Calculated properties

LAK with a full core hole on r²SCAN geometries gives an O atom (neighbours Zn at 1.90 Å (which has 4 O), In at 2.05 Å (5 O), In at 2.21 Å (4 O), In at 2.38 Å (6 O); 2.36 Å from the defect) at an O vacancy (charge 0; the missing O was bonded to 3 In; nearest metals In at 1.8 Å, In at 1.9 Å, In at 2.4 Å, Zn at 3.0 Å and In at 3.8 Å) in amorphous In-Zn-O with In:Zn = 5:1 (remark: such values missed their lab check; a learned potential made the glass) a chemical shift of the O K absorption edge onset vs. the same atom with the defect absent of -0.55 eV and a ΔE<sub>centroid</sub> (O K-edge XAS, relative to the same atom without the defect) of -0.35 eV.
r²SCAN with a full core hole gives an O atom (of a hydroxyl; neighbours Ga at 1.96 Å (which has 5 O), In at 2.15 Å (6 O); H at 0.995 Å; 1.0 Å from the defect) at interstitial H (charge +1; as a hydroxyl; nearest metals Ga at 2.4 Å, Ga at 2.5 Å, In at 2.5 Å, Ga at 2.8 Å and Ga at 2.9 Å) in amorphous In-Ga-O with In:Ga = 1:5 (remark: such values missed their lab check; a learned potential made the glass) a chemical shift of the O K absorption edge onset vs. the same atom with the defect absent of 1.76 eV and a ΔE<sub>centroid</sub> (O K-edge XAS, relative to the same atom without the defect) of 0.87 eV.
r²SCAN with half a core hole gives an O atom (of a hydroxyl; neighbours Ga at 2.00 Å (which has 4 O), In at 2.28 Å (5 O), Zn at 2.37 Å (5 O); H at 0.974 Å; 0.97 Å from the defect) at interstitial H (charge +1; as a hydroxyl; nearest metals Ga at 2.4 Å, Zn at 2.8 Å, In at 2.8 Å, In at 3.4 Å and In at 3.5 Å) in a-In–Ga–Zn–O with cation ratio In:Ga:Zn = 2:3:1 (remark: such values missed their lab check; a learned potential made the glass) a chemical shift of the O K absorption edge onset vs. the same atom with the defect absent of 2.48 eV and a ΔE<sub>centroid</sub> (O K-edge XAS, relative to the same atom without the defect) of 1.08 eV.
r²SCAN with a full core hole predicts that an O atom (of a hydroxyl; neighbours Zn at 1.90 Å (which has 4 O), Zn at 1.95 Å (4 O), Zn at 2.03 Å (5 O); H at 1.032 Å; 1.03 Å from the defect) at interstitial H (charge +1; as a hydroxyl; nearest metals Zn at 2.3 Å, Zn at 2.4 Å, Zn at 2.5 Å, Ga at 2.6 Å and In at 2.9 Å) in InGaZnO<sub>4</sub> quenched into the amorphous state at 3 K ps⁻¹ (remark: such values missed their lab check; a learned potential made the glass; includes a lasting rearrangement of the glass) has a chemical shift of the O K absorption edge onset vs. the same atom with the defect absent of 1.33 eV and a ΔE<sub>centroid</sub> (O K-edge XAS, relative to the same atom without the defect) of 1.22 eV.